La2Y3Bi4Sb [Imm2] was studied in WC (remark: doubtful: it includes the strain energy of another functional's geometry), where its energy of mixing from La5Bi4Sb and Y5Bi4Sb in the Immm structure equals 16.74 meV/atom.